## calcium cyanamide (CaCN2) in R-3m, no. 166, +1.5% shear strain between [0001] and [1-100]
PBE results
reciprocal of the direction-averaged inverse hole effective mass: 0.875 mₑ
strain energy: 0.099 meV atom⁻¹
stress in shear: 0.146 GPa